Calculated properties

DFT (r2SCAN) predicts that a nearest-neighbor Va_In–F_O pair in c-indium(III) oxide (-2 charge state, on the 6-fold coordinated In site (In–O = 2.18 Å)) has a Bader partial charge q on one indium atom lying 3.3 Å from the defect center of 1.93 e, a mean Bader charge on 2 O atoms at 3.5 Å from the defect centre of -1.29 e, a Bader partial charge q on one oxygen atom lying 3.6 Å from the defect center of -1.25 e, a Bader partial charge q on one indium atom lying 3.7 Å from the defect center of 1.93 e, a Bader partial charge q on one indium atom lying 4.2 Å from the defect center of 1.93 e and a Bader partial charge q on one indium atom lying 4.3 Å from the defect center of 1.93 e.
HSE06 on r2SCAN geometries predicts that an O atom (bonded to 3 In and 1 Ga; 3.08 Å from the defect) at an O vacancy (charge 0; the missing O was bonded to 1 In, 1 Ga and 1 Zn; nearest metals Ga at 1.8 Å, In at 2.1 Å, Zn at 2.4 Å, Ga at 2.8 Å and Ga at 3.2 Å) in amorphous InGaZnO4 (remark: such values missed their lab check; a learned potential made the glass; it may ionize in a larger cell) has a NQCC C_Q for ¹⁷O of -1.18 MHz.
RPBE//rev-vdW-DF2 gives the elementary step RhO(CH2CHCH2)* + * → RhO* + CH2CHCH2* on Rh(211) an activation energy from the adsorbed reactant of 0.10 eV.
optB88-vdW on rev-vdW-DF2 geometries gives an ordered monolayer of the thiol C18H38S (R-SH → RS* + H*, R = octadecyl, H* on a surface anion) on bare rutile SnO2(110) (4.66 molecules per nm², 2 per cell) (remark: this kind of calculation missed its lab check; sensitive to the slab's thickness; such changes were mostly too negative; the slab's gap closes, so charge may pass between its sides) a work function change upon coating (vacuum level shift, no band bending) of -2.40 eV.
hybrid DFT (HSE06) gives the Mo_Si defect in c-silicon (charge 0, spin 1, about Td symmetry, nucleus: Mo with 4 Si at 2.44 to 2.45 Å, part of the defect and with the most spin) a site spin magnetisation (Voronoi-cell integration) of 1.849 electrons, a local s-channel spin population (PAW-sphere projection) of 0.012 electrons, an atomic p spin population ρ_p (PAW sphere) of -0.010 electrons and a d-orbital spin population in the atom's PAW sphere of 1.387 electrons.
r2SCAN-D4//ωB97X-D3(BJ) gives an intermediate of the gas-phase reaction HN(CH3)2 + Si(OCH3)(OSiH3)3 → CH3OH + Si(OSiH3)3(N(CH3)2) (singlet, whose only reacting bonds are the old H-N and the new Si-N; second reactant: a molecular model of a methoxy group; surface modeled: silica) (remark: not checked against measurements) a H − H(separated reactants) at 298 K of 66.6 kJ/mol.
B3LYP-D4/C-PCM predicts that the reaction intermediate for Si–N bond cleavage by HF2⁻ in the SiCN cluster model Si(OH)3-NHCH3 in aqueous solution (3 further explicit waters, etchant at 1 mol/L, associative path; at this point: adduct) has a Si–N distance to the leaving group of 1.981 Å, a silicon–fluorine distance in the new bond of 1.714 Å and an entering group–reaction centre–leaving group bond angle of 178 degrees.
r2SCAN+rVV10 predicts that tetragonal (P4mm) BaTiO3(001) sandwiched between short-circuited Ir(001) electrodes (17 cation planes thick, ending in TiO2, fcc Ir strained to fit the film, abrupt single-domain model) (remark: the same calculation in HSE06 missed its lab check; carriers spilled into the film in r2SCAN+rVV10, so barriers and fields reflect a pinned band edge, not the interface) has a Φ_n (P pointing away from the interface) of 0.36 eV, an electron barrier height for polarization directed toward the interface of -0.34 eV, a p-type SBH (polarization away from the interface) of 1.84 eV and a hole injection barrier at the electrode to which the polarization points of 2.55 eV.
DFT (r2SCAN) predicts that wurtzite-type AlN with scandium substituted on 25% of the cation sites (fully relaxed, single Al36Sc12N48 SQS, single domain) has a piezoelectric tensor component e33 of 2.17 C/m2, a piezoelectric tensor component e31 of -0.69 C/m2, a piezoelectric tensor component e15 of -0.25 C/m2 and an effective piezoelectric stress coefficient e31,f of a clamped film of -1.79 C/m2.
r2SCAN+rVV10 gives calcium- and titanium-codoped wurtzite AlN, with 25% and 25% of cation sites occupied, respectively (fully relaxed, single Al24Ca12Ti12N48 SQS, single domain) (remark: not checked against measurements) a piezoelectric tensor component e33 of 1.81 C/m2, a piezoelectric tensor component e31 of -0.54 C/m2, a piezoelectric tensor component e15 of -0.28 C/m2 and an effective piezoelectric stress coefficient e31,f of a clamped film of -1.61 C/m2.
CCSD(T)//ωB97X-D3(BJ) gives gaseous TiMeCl (name: chloro(methyl)titanium) (remark: not checked against measurements) a vertical ionization energy of 7.64 eV and an IP_ad of 7.35 eV.
ωB97M-V/C-PCM//B3LYP-D4 predicts that the aqueous cleavage of the Si-O bond of Si(OH)3-OSi(OH)3 (a cluster model of SiO2) by water (helped by H3PO4) (3 further explicit waters, etchant at 1 mol/L, associative path) (remark: this method missed its lab check) has a G_rel of the reactant complex (RC) at 25 °C, with the infinitely separated reactants set to zero of -0.6 kJ/mol, a ΔG of TS1 for Si-O bond formation at 25 °C with respect to the separate reactants of 55.0 kJ/mol, a ΔG of the first intermediate (adduct) vs. separated reactants at 25 °C of 53.9 kJ/mol, a free-energy change from the separated reactants to the third transition state at 25 °C (breaking of the Si-O bond and transfer of 2 H) of 92.1 kJ/mol and a G_rel of the product complex (25 °C, reference: infinitely separated reactants) of 17.0 kJ/mol.